{"formula": "Cs4AuHCl2", "sg": "P2/m", "xc": "HSE06 hybrid DFT", "formation energy per atom [eV per atom]": -1.13}
{"formula": "monoclinic CdMgZnS3", "sg": "No. 9", "xc": "r2SCAN+D3(BJ)-ATM", "remark": "doubtful: it includes the strain energy of another functional's geometry", "formation energy per atom [eV per atom]": -1.19}
{"formula": "triclinic Cu2InAlS3Se", "sg": "No. 1", "xc": "GGA-PBEsol", "formation energy per atom [eV per atom]": -0.63}
{"formula": "orthorhombic Ca2Pt2Ga", "sg": "No. 71", "xc": "HSE06 hybrid DFT", "formation energy per atom [eV per atom]": -1.03}
{"formula": "rhombohedral Sr2ScNbO6", "sg": "No. 148", "xc": "r2SCAN+D3(BJ)-ATM", "formation energy per atom [eV per atom]": -3.47}
{"formula": "trigonal Ta2NbWC2", "sg": "No. 156", "xc": "MACE-MPA-0 (machine-learned potential)", "formation energy per atom [eV per atom]": -0.45}
{"formula": "LiHfPtIn", "sg": "F-43m", "xc": "MACE-MPA-0 (machine-learned potential)", "formation energy per atom [eV per atom]": -0.72}
{"formula": "orthorhombic Lu2B3C", "sg": "No. 44", "xc": "HSE06 hybrid DFT", "formation energy per atom [eV per atom]": -0.59}